DFT results

Q: What does RPBE give for Ni_Ti at the coincidence-site interface between C54 TiSi2(001) and 3C-SiC(111) terminated by Si (solute coverage of one atom per 0.59 nm², surface unit cells matched 3:7, relative rotation 10.7°, 1.6% and 1% strain on SiC, a < b < c setting) (remark: the same calculation in r2SCAN missed its lab check; an idealized interface, with no sites tried inside the SiC)?
A: The Rice-Wang change in work of separation per solute atom, solute on the TiSi2 fracture surface (negative if embrittling) is -0.40 eV.